crystal; symmetry; case; theory; remark; result
a free-standing (001) film of 6 cation layers cut from tetragonal (P42/nmc) HfO2; -; indexed on a 3.6 × 3.6 × 5.2 Å cell, with 1 HCl taken up on each face per 25 Å² cell; HSE06 on r2SCAN+rVV10 geometries; "not checked against measurements; the film left that phase as it relaxed, and what it became depends on the search; sensitive to the arrangement of H"; magnitude of the difference between its faces' vacuum levels 0.00 eV
adsorbate-free cubic-phase TaN(100) with structural distortion; -; "C atom (bonded to 3 H and Ga, and to Ta of the surface; one of 2 alike) of intact adsorbed GaMe3, adsorbed at a surface density of 0.65 × 10¹⁴ per cm²"; r2SCAN ΔSCF on r2SCAN+rVV10 geometries; "not checked against measurements; the thin slab distorts; the surface is metastable, as it has a lower form; the slab is probably too thin, so it may be 0.4 eV off"; "core-level C 1s binding-energy shift (relative to C bonded to 3 H and Ga in gaseous GaMe3, after adding the adsorbate-free surface's work function) -1.49 eV; initial-state part of the C 1s shift (relative to C bonded to 3 H and Ga in gaseous GaMe3, after adding the adsorbate-free surface's work function) 0.83 eV; final-state (screening) part of the C 1s shift (relative to C bonded to 3 H and Ga in gaseous GaMe3, after adding the adsorbate-free surface's work function) -2.32 eV"
fluorinated ZnO(10-10) in the wurtzite structure, 11.9×10¹⁴ F/cm²; -; ligand transfer F* + SiHCl(CH3)2 → Cl* + SiHF(CH3)2, which hands Cl to a top Zn atom (originally bonded to 4 F and 1 O), lateral cell area of 1.34 nm²; HSE06-D3(BJ)//r2SCAN+rVV10; "r2SCAN+rVV10 missed its lab check on barriers; a lower path may exist; a more strongly bound state lies off this path; the surface is metastable, as it has a lower form"; overall barrier (largest rise from any state to a later one, desorption included) 0.55 eV
O vacancy with one H inside, in amorphous SnZnO (cation ratio Sn:Zn = 1:1); -; site average, E_F at the conduction-band edge, referenced to ½O2 and ½H2; HSE06 hybrid DFT; "a learned potential made the glass; not checked against measurements"; formation energy (charge +1) 2.96 eV
OH-terminated amorphous SiO2 (4.1 OH nm⁻²); -; "band of the bend of OH bonded to Si (the highest in wavenumber of 3 such; one mode per cell), lateral cell size 1.5 nm²"; HSE06-D3(BJ); "such values missed their lab check in r2SCAN+rVV10; one small patch, and a learned potential made the glass"; harmonic wavenumber 1153 cm-1
outward diffusion of O at the TiN(100) surface; -; adsorbate density 5.6 O nm⁻² (4/cell), subsurface-to-surface path of the weakest-bound atom between its lowest-energy sites, initial depth up to 2.15 Å, remaining adsorbates on the surface; r2SCAN+rVV10 + harmonic transition-state theory on rescaled rev-vdW-DF2 geometries and vibrations; "not checked against measurements; a host atom moved far off its site; a lower route may have been missed"; "log10 of the rate constant in s⁻¹ (200 °C) 9.0; log10 of the rate constant in s⁻¹ (300 °C) 9.6; log10 of the rate constant in s⁻¹ (400 °C) 10.1"
bixbyite indium(III) oxide; -; N(O)-Ti(In) associate, charge 0, C1 symmetry, local vibrational mode: the 3rd highest of 3, mostly of atoms other than the defect's N, in a phonon gap; r2SCAN meta-GGA; "the structure may be metastable in r2SCAN; may lie within the host's longitudinal optical band"; "share of the mode's kinetic energy (on an O 2.73 Å from the defect's N) 0.15; share of the mode's kinetic energy (on a Ti 1.85 Å from the defect's N) 0.15; share of the mode's kinetic energy (on a nearby O) 0.14; share of the mode's kinetic energy (on a nearby In) 0.09; share of the mode's kinetic energy (on an In 2.26 Å from the defect's N) 0.03"
TiI4/SiH2Cl2 thermal ALD of TiSi2 on Si/Ti-terminated C54-TiSi2(131) (a < b < c axes); -; doses: 10 Pa for 2 s then 100 Pa for 10 s, with 5 s purges; a mean-field microkinetic model on rev-vdW-DF2 (worse than guessing on published processes); "this model missed its lab check; some by-products' volatility is assumed; saturation is unsure, as dense layers rebuild the surface; rests on which adsorbates are assumed to crowd each other; by-products leave only because the model's crowding weakens their binding"; "lowest temperature of the ALD window (scanned from 50 to 400 °C) 325 °C; highest temperature of the ALD window (scanned from 50 to 400 °C) 400 °C"
(0001) face of beta-Si3N4 carrying 6.0 NH2 and 6.0 NH groups per square nanometer; -; etch step (*N)2(*NH)SiCl + H2O(g) → (*N)2(*NH)Si(OH) + HCl(g) (H2O replacing Cl), periodic slab with a lateral area of 1.50 nm²; rev-vdW-DF2//r2SCAN+rVV10; not checked against measurements; "adsorption energy before reaction (negative if bound) -0.41 eV; reaction energy (from the separated reactants to the separated products) 0.07 eV; reaction energy (from the separated reactants to the separated products, at the best site found) -0.27 eV; reaction energy (from the separated reactants to the adsorbed products, before desorption) -0.17 eV"
silicon; -; Au(Si)-Ga(Si) associate, charge +1, spin 1/2, about Cs symmetry, nucleus: Si with 3 Si at 2.33 to 2.37 Å and 1 Au at 2.44 Å, 4.09 Å from the atom with the most spin, mean of 2 alike; HSE06 hybrid DFT; "rough, as it's sensitive to the k-mesh; the isotropic part lacks core polarization"; "principal ²⁹Si hyperfine value (smallest in size) -6.04 MHz; principal ²⁹Si hyperfine value (middle in size) -7.35 MHz; principal ²⁹Si hyperfine value (largest in size) -35.0 MHz"
amorphous Al2O3 with 7.2 OH per nm²; -; "C atom (bonded to 3 H and N; one of 4 alike) of intact adsorbed SiMe2(NMe2)2, coverage 0.90 per nm²"; r2SCAN ΔSCF on r2SCAN+rVV10 geometries; "not checked against measurements; one small patch, and a learned potential made the glass; the surface is metastable, as it has a lower form"; core-level C 1s binding-energy shift (relative to C bonded to 3 H and N in gaseous SiMe2(NMe2)2) 0.19 eV
Ru(0001) fully covered with fcc-site H; -; "Al atom (in a molecule with no bond to the surface; bonded to O and 2 C) of intact adsorbed AlMe2(OiPr), adsorbed at a surface density of 0.99 × 10¹⁴ per cm²"; RPBE ΔSCF on r2SCAN+rVV10 geometries; "its lab check passed, but had no case like this; its calibration, in a metal, may not carry over; at best metastable, as a reacted form is lower; a charge-transfer final state, so the main line may lie higher"; core-level Al 2p3/2 binding energy (from the Fermi level, calibrated to one measured line) 72.90 eV
La-doped β-Ga2O3 (C2/m, 1.67% of Ga sites substituted, 6.3×10²⁰ cm⁻³); -; periodic supercell, dopant charge state q = 0, site next to 6 O, undoped r2SCAN cell parameters, SOC not included; TASK on r2SCAN geometries; "the same calculation in HSE06 missed its lab check; other states lie between the host-like edges"; calculated change in the band gap on doping (between the host-like band edges) 0.065 eV
the reaction CH3C(O)CHC(CH2)O* + O* → CH2C(O)CHC(CH2)O* + OH* on Ir(100); -; -; RPBE//rev-vdW-DF2; not checked against measurements; reaction energy (each species adsorbed separately) -0.43 eV
A-lanthana; -; Zr(La), charge -1, atom: O with 1 Zr at 2.13 Å and 4 La at 2.74 to 2.75 Å, 2.1 Å from the defect; r2SCAN ΔSCF; such values missed their lab check; "core-level O 1s binding-energy shift (relative to the same site in the perfect crystal) 0.33 eV; core-level O 1s binding-energy shift (relative to the mean over O's sites in the perfect crystal) 0.06 eV; initial-state part of the O 1s shift (relative to the same site in the perfect crystal) 0.29 eV; final-state (screening) part of the O 1s shift (relative to the same site in the perfect crystal) 0.04 eV"
Ge(111) surface with each top-layer Ge bonded to one Cl, after 0.8 O/nm² are adsorbed; -; reaction H2O(g) → O(surface) + H2(g), lateral cell area of 1.25 nm²; RPBE//r2SCAN+rVV10; "r2SCAN+rVV10 missed its lab check on metals; a rebuilt layer, which a real surface needn't reach"; mean reaction energy (from zero up to this coverage) 1.48 eV
cubic boron arsenide; -; Bi(B), charge 0, atom: B with 4 As at 2.04 to 2.08 Å, 3.6 Å from the defect; HSE06 ΔSCF on r2SCAN geometries; "such values missed their lab check, which had only other elements; one k-point can split like atoms by about 0.3 eV"; core-level B 1s binding-energy shift (relative to the perfect crystal) 0.15 eV
amorphous 3:2:1 indium-gallium-zinc oxide; -; "O atom (bonded to 3 In and 1 Ga; 3.97 Å from the defect) at interstitial H (charge -1; as a hydroxyl; nearest metals Ga at 2.3 Å, Zn at 2.6 Å, In at 2.7 Å, Ga at 2.7 Å and Ga at 3.0 Å)"; r2SCAN meta-GGA; "such values missed their lab check; a learned potential made the glass; it may ionize in a larger cell; metals trap two of the electrons, and in HSE06 such forms are almost never as stable as charge +1"; "quadrupole coupling C_Q of ¹⁷O 2.86 MHz; field-gradient asymmetry η 0.68"
cobalt; Fm-3m, cubic; densely packed, square-faceted A step on the (111) facet, non-reconstructed (557) vicinal slab, 1 ML step height, 12.0 Å terrace width; DFT (PBEsol); -; "lowering of the step energy by relaxation (per period) 22 meV; number of missing neighbours per period (within 2.94 Å, beyond the terraces') 2; step period 2.45 Å; step height 2.00 Å"
germanium vacancy close to the Ge(001)/HfO2 interface; -; Ge side of interface 1 (upper Ge(001) face adjoining HfO2), depth 3.2 Å, site with 4 Ge neighbors; HSE06 hybrid DFT; "one site in one model; includes a wider rearrangement of the stack; an unsure charge correction; this method missed its lab check"; "effective correlation energy U (charge +3) 0.14 eV; effective correlation energy U (charge +2) 0.57 eV; effective correlation energy U (charge +1) 0.43 eV"
a-GaZnO (Ga:Zn = 1:2); -; "Ga atom (bonded to 4 O; 3.90 Å from the defect) at interstitial H (charge -1; as a hydroxyl; nearest metals Ga at 2.3 Å, Ga at 2.5 Å, Ga at 2.5 Å, Zn at 3.0 Å and Zn at 3.5 Å)"; r2SCAN meta-GGA; "such values missed their lab check; a learned potential made the glass; metals trap two of the electrons, and in HSE06 such forms are almost never as stable as charge +1"; "quadrupole coupling C_Q of ⁷¹Ga 11.3 MHz; field-gradient asymmetry η 0.72"
oxygen-vacancy–hydrogen complex near the interface of o-Hf0.5Zr0.5O2(100) grown on a-SiO2; -; at a depth of 5.7 Å in amorphous SiO2 from interface 1; r2SCAN meta-GGA; "one site in one model; a metastable level in HSE06; the passivant doesn't stay bonded at the defect; includes a wider rearrangement of the stack; its depth differs with its charge; the same calculation in HSE06 missed its lab check"; transition level above valence band of orthorhombic Hf0.5Zr0.5O2 (+3/+2) 2.64 eV
HfZrO4; Pc; Sb on Hf's site, polar orthorhombic phase, Hf and Zr in alternate (001) planes, charge 0, spin 1/2, about C1 symmetry, nucleus: Sb with 6 O at 2.02 to 2.33 Å, part of the defect and with the most spin; HSE06 hybrid DFT; "this charge is never the stable one; the isotropic part lacks core polarization"; "principal ¹²¹Sb hyperfine value (smallest in size) 15923 MHz; principal ¹²¹Sb hyperfine value (middle in size) 15929 MHz; principal ¹²¹Sb hyperfine value (largest in size) 16184 MHz"
4H-SiC; P63mc; Al on Si's site next to B on C's site, 4H polytype, charge +1, spin 1/2, on the hexagonal site of Si and the quasi-cubic site of C, about Cs symmetry, nucleus: C with 4 Si at 1.87 to 1.90 Å, 3.13 Å from the atom with the most spin, mean of 2 alike; HSE06 hybrid DFT; "this charge is never the stable one; probably depends on the cell's size"; "principal ¹³C hyperfine value (smallest in size) -1.87 MHz; principal ¹³C hyperfine value (middle in size) -2.04 MHz; principal ¹³C hyperfine value (largest in size) 20.0 MHz; core-polarization part of the isotropic ¹³C hyperfine coupling -8.43 MHz"